{"formula": "reaction Ti(N(CH3)2)2(CH3)Cl* → Ti(N(CH3)2)2Cl* + CH3* on Al-terminated γ-TiAl(110)", "xc": "r²SCAN+rVV10//rev-vdW-DF2", "remark": "the same calculation in rev-vdW-DF2 missed its lab check; the slab's lower magnetic state isn't used", "energy barrier for the surface reaction from the adsorbed initial state [eV]": 0.65}
{"formula": "CH₃N(CH₃)CHC(CH₂)O(ads) → CH₃N(CH₂)CHC(CH₂)O(ads) + H(ads) on the Cu(111) surface", "xc": "optB88-vdW//rev-vdW-DF2", "remark": "the same calculation in rev-vdW-DF2 missed its lab check", "energy barrier for the surface reaction from the adsorbed initial state [eV]": 0.84}